Simulation summary

Formula; Symmetry; Case; Functional; Result
TaRu2Ge; Fm-3m; -; optB88-vdW; "density of states within about 0.2 eV of the Fermi level 1.423 states/eV per atom; mean Fermi velocity 1.926 10⁵ m/s"
Ag1 Ni1 Y2; Amm2, #38; -; DFT-LDA; "density of states within about 0.2 eV of the Fermi level 0.694 states/eV per atom; mean Fermi velocity 4.092 10⁵ m/s"
rock-salt ScSe; Fm-3m; -2% biaxial strain in the (001) plane; LAK; "density of states within about 0.2 eV of the Fermi level 0.597 states/eV per atom; mean Fermi velocity 6.651 10⁵ m/s; energy relative to the unstrained cell 14.10 meV/atom; mean in-plane stress, positive in tension -4.994 GPa"
In2 Ni2 Sb1 Sn1; P-4m2, #115; -; HSE; density of states within about 0.2 eV of the Fermi level 0.332 states/eV per atom
Sc2MoSi5; I4mm; -; r²SCAN; density of states within about 0.2 eV of the Fermi level 0.508 states/eV per atom
La2 Li3 Ru1; R-3m, #166; in the La₂RuZn₃ lattice; GGA-PBEsol; "density of states within about 0.2 eV of the Fermi level 0.740 states/eV per atom; Drude plasma energy (mean over directions) 3.449 eV; Drude plasma energy (in the basal plane) 3.558 eV; Drude plasma energy (along c) 3.221 eV; resistivity times mean free path, ρλ (mean over directions) 14.63 10⁻¹⁶ Ω m²; resistivity times mean free path, ρλ (in the basal plane) 13.38 10⁻¹⁶ Ω m²"
Ag1 Ba1 Pd1 Sr1; Amm2, #38; +2% equibiaxial strain in (001); MS1; "density of states within about 0.2 eV of the Fermi level 0.528 states/eV per atom; mean Fermi velocity 4.692 10⁵ m/s; energy relative to the unstrained cell 3.546 meV/atom; mean in-plane stress, positive in tension 0.859 GPa"
Ga2 Si1 Sn1 Sr3; Imm2, #44; -; DFT-LDA; density of states within about 0.2 eV of the Fermi level 0.316 states/eV per atom